Computed values

When an ordered monolayer of the phosphonic acid C18H39O3P (R-PO(OH)2 → RPO3H* + ½ H2, R = octadecyl) on pristine Cu(100) (5.26 molecules per nm², 2 per cell) is calculated with r2SCAN+rVV10 on rev-vdW-DF2 geometries (remark: not checked against measurements; a proton has passed between the heads, so the equation gives their average form), the reaction energy per molecule (from the uncoated surface and the gas, negative if favourable) is -3.52 eV. We ran rev-vdW-DF2 on an ordered monolayer of the carboxylic acid C3H6O2 (R-COOH → RCOO* + H*, R = ethyl, H* on a surface anion) on bare α-Al2O3(0001) (2.56 molecules per nm², 1 per cell) (remark: not checked against measurements) and found that its reaction energy per molecule (from the uncoated surface and the gas, negative if favourable) is -2.34 eV and its reaction energy per area (from the uncoated surface and the gas, negative if favourable) is -6.0 eV/nm².